DFT results

## NaRh2Al in Fm-3m
DFT-r2SCAN results
ΔH_f: -0.3 eV atom⁻¹

## clinoenstatite (MgSiO3) in P21/c
DFT-HSE06 results
ΔH_f: -2.9 eV atom⁻¹
lab value: formation enthalpy -1548.9 kJ/mol (clinoenstatite, 298.15 K, HF solution calorimetry)

## trigonal O₃₁Si₁₆ in P312
r2SCAN+rVV10 results
ΔH_f: -3.0 eV atom⁻¹

## monoclinic BiLu₃S₆ in C2/m
r2SCAN+rVV10 results
ΔH_f: -1.8 eV atom⁻¹

## hexagonal C₂TaZr in P6₃/mmc
DFT-r2SCAN results
ΔH_f: -0.8 eV atom⁻¹

## hexagonal Sc₂Sn₃Y₃ in P6₃/mcm
DFT-r2SCAN results
ΔH_f: -0.8 eV atom⁻¹

## monoclinic CuGa₂Li₄S₈Sb in Pc
r2SCAN+rVV10 results
ΔH_f: -1.0 eV atom⁻¹

## MgNi2Si2 in I4/mmm
DFT-r2SCAN results
ΔH_f: -0.4 eV atom⁻¹

## tetragonal AlCsSi in P4/nmm
r2SCAN+rVV10 results
ΔH_f: -0.1 eV atom⁻¹

## monoclinic Fe₅Nb₄Ni₂Si in C2/m
DFT-r2SCAN results
ΔH_f: -0.2 eV atom⁻¹

## tetragonal F₂O₄TeY₄ in I4/mmm
DFT-r2SCAN results
ΔH_f: -3.8 eV atom⁻¹

## orthorhombic GaW₄ in Cmme
DFT-r2SCAN results
ΔH_f: 0.1 eV atom⁻¹

## rhombohedral Al₂BeC₂ in R3m
DFT-r2SCAN results
ΔH_f: -0.2 eV atom⁻¹

## tetragonal Ba₅Hf₄N₁₀Ta in P4/n
r2SCAN+rVV10 results
ΔH_f: -1.6 eV atom⁻¹

## BeGaAsTe in I212121
DFT-r2SCAN results
ΔH_f: -0.4 eV atom⁻¹

## Mg3S8 in R-3
r2SCAN+rVV10 results
ΔH_f: -0.8 eV atom⁻¹

## tetragonal BeCuO₂ in P4₂/mmc
r2SCAN+U results
ΔH_f: -1.9 eV atom⁻¹

## Sn2Nb2O7 in Fd-3m
r2SCAN+rVV10 results
ΔH_f: -2.3 eV atom⁻¹

## triclinic InLi₆N₃ in P-1
r2SCANh results
ΔH_f: -0.4 eV atom⁻¹

## cubic Co₇Si₄Ti₄ in P-43m
DFT-r2SCAN results
ΔH_f: -0.7 eV atom⁻¹

## cubic C₂₆Nb₂₁Y₆ in Fm-3m
DFT-r2SCAN results
ΔH_f: -0.6 eV atom⁻¹

## monoclinic BaBr₆Cs₂Sr in P2₁/c
DFT-r2SCAN results
ΔH_f: -2.3 eV atom⁻¹

## Ru3Rh in P21/m
DFT-r2SCAN results
ΔH_f: 0.0 eV atom⁻¹

## Gd2Ge2O7 in P41212
DFT-HSE06 results
ΔH_f: -2.7 eV atom⁻¹